Computed values

When MgZnGe₂Sb₄ [I-4] is calculated with MACE-MPA-0 (machine-learned potential), the bulk modulus is 44 GPa.

We ran SevenNet-l3i5 (machine-learned potential) on PtPdGe [P-62m] and found that its bulk modulus is 158 GPa.

We ran MACE-MPA-0 (machine-learned potential) on ScLuAl2O6 [P-3m1] and found that its bulk modulus is 183 GPa.

When wurtzite InP [P63mc] is calculated with DFT-LDA, the bulk modulus is 72 GPa. As measured, InP (cubic, F-43m) has a bulk modulus of 71 GPa.